First-principles data

PET-OMat-S (machine-learned potential) predicts that Ga4PBiSb2 [P-42m] has a transverse sound velocity v_t of the polycrystalline aggregate of 2.252 km/s and a Θ_D (elastic) of 243.8 K.

DFT-HSE06 gives monoclinic Cu3In2Pd4 [C2/m] a transverse sound velocity v_t of the polycrystalline aggregate of 1.772 km/s and a Θ_D (elastic) of 241.0 K.